Computed values

Formula; Method; Remark; Result
largely disordered IrMg on amorphous Al2O3 with 4.5 O/nm² between them; DFT (r2SCAN); "a learned potential made the glass; this method failed its lab check"; Φ_m,eff 4.042 eV
Sn(100) coating on TiO2(110) (rutile type); r2SCAN+rVV10; -; separation between the metal and substrate slabs 2.16 angstrom
Al(100) (Fm-3m) grown on NiGe(001) (Pnma); r2SCAN+rVV10; -; "work of separation W_sep 2.21 J m-2; d_min (film–substrate) 2.47 angstrom; contact potential V_c -0.20 eV"
Ir(001) on VSi2(11−21) (C40 structure); r2SCAN+rVV10; -; separation between the metal and substrate slabs 1.58 angstrom